DD-PBE0 on HSE06 geometries run on rock-salt magnesium oxide, magnesium divacancy (VMg–VMg), charge -2, spin 1, about D2h symmetry, nucleus: Mg with 6 O at 2.04 to 2.16 Å, 2.11 Å from the atom with the most spin, mean of 4 alike finished: CQ(²⁵Mg) = 5.37 MHz, local spin population from Voronoi analysis = -0.004 electrons